Compound & Symmetry & Case & Functional & Result \\
\hline
tetragonal Zr2GeP3 & No. 115 & - & PET-MAD-S 1.6 (machine-learned potential) & shear modulus (VRH average) 64.63 GPa; VRH-averaged elastic modulus E 162.8 GPa; elastic tensor component C11 191.4 GPa; elastic tensor component C12 56.87 GPa; elastic tensor component C13 71.40 GPa; elastic tensor component C33 242.5 GPa \\
orthorhombic Zr3Bi2As & No. 63 & in the Zr3Bi2Sb lattice & PET-OMAD-S (machine-learned potential) & shear modulus (VRH average) 47.51 GPa; VRH-averaged elastic modulus E 118.1 GPa; isotropic Poisson ratio (VRH) 0.243; longitudinal wave velocity of the polycrystalline aggregate 3.970 km/s; vt (polycrystal) 2.313 km/s; θD from the mean sound velocity 265.2 K \\
tetragonal copper niobium sulfide & No. 121 & in the Cu3NbSe4 lattice & DFT (PBEsol) & shear modulus (VRH average) 22.16 GPa; VRH-averaged elastic modulus E 55.29 GPa; elastic tensor component C11 60.83 GPa; elastic tensor component C12 24.21 GPa; elastic tensor component C13 24.44 GPa \\
tetragonal BaLuTe2F & No. 123 & - & DFT (PBEsol) & shear modulus (VRH average) 29.91 GPa; VRH-averaged elastic modulus E 75.41 GPa; elastic tensor component C11 111.8 GPa; elastic tensor component C12 25.55 GPa; elastic tensor component C13 13.79 GPa \\
tetragonal Ra2Sr2SiGe & No. 115 & in the Ba2Sr2SiGe lattice & DFT (PBEsol) & shear modulus (VRH average) 11.23 GPa; VRH-averaged elastic modulus E 29.57 GPa; elastic tensor component C11 40.81 GPa; elastic tensor component C12 25.73 GPa; elastic tensor component C13 13.70 GPa; elastic tensor component C33 54.42 GPa \\
La2CoIn8 & P4/mmm & - & SevenNet-l3i5 (machine-learned potential) & shear modulus (VRH average) 18.06 GPa; VRH-averaged elastic modulus E 48.96 GPa; elastic tensor component C11 82.69 GPa; elastic tensor component C12 45.81 GPa; elastic tensor component C13 44.10 GPa; elastic tensor component C33 74.95 GPa \\
FeIr2Co & Pmmn & - & PET-OMat-S (machine-learned potential) & shear modulus (VRH average) 128.0 GPa; VRH-averaged elastic modulus E 305.7 GPa; isotropic Poisson ratio (VRH) 0.194; longitudinal wave velocity of the polycrystalline aggregate 4.528 km/s; vt (polycrystal) 2.789 km/s; θD from the mean sound velocity 393.8 K \\
tetragonal AgGa4AlSe8 & No. 111 & in the AgIn4AlSe8 lattice & r2SCAN meta-GGA & shear modulus (VRH average) 19.18 GPa; VRH-averaged elastic modulus E 44.42 GPa; elastic tensor component C11 44.18 GPa; elastic tensor component C12 13.44 GPa; elastic tensor component C13 12.20 GPa \\
monoclinic Pb3Te4 & No. 12 & - & DFT (PBEsol) & shear modulus (VRH average) 15.03 GPa; VRH-averaged elastic modulus E 38.49 GPa; isotropic Poisson ratio (VRH) 0.281; longitudinal wave velocity of the polycrystalline aggregate 2.507 km/s; vt (polycrystal) 1.384 km/s; θD from the mean sound velocity 141.4 K \\
tetragonal AgCu2AsTe4 & No. 121 & - & PET-MAD-S 1.6 (machine-learned potential) & shear modulus (VRH average) 17.07 GPa; VRH-averaged elastic modulus E 45.84 GPa; elastic tensor component C11 64.81 GPa; elastic tensor component C12 45.43 GPa; elastic tensor component C13 40.27 GPa; elastic tensor component C33 58.33 GPa \\
IrCo2Ni2Si10 & R3m & - & MACE-MPA-0 (machine-learned potential) & shear modulus (VRH average) 53.29 GPa; VRH-averaged elastic modulus E 145.5 GPa; elastic tensor component C11 251.8 GPa; elastic tensor component C12 138.8 GPa; elastic tensor component C13 138.6 GPa; elastic tensor component C33 283.1 GPa \\
rhombohedral CaNiBr6 & No. 148 & - & r2SCAN meta-GGA & shear modulus (VRH average) 11.03 GPa; VRH-averaged elastic modulus E 29.16 GPa; elastic tensor component C11 39.52 GPa; elastic tensor component C12 14.94 GPa; elastic tensor component C13 23.01 GPa \\